Calculations on Mg1 S5 Sr2 Zr1 (space group Cmc21) with DFT-r2SCAN yield an energy separation between the two highest valence bands of 0.06 eV.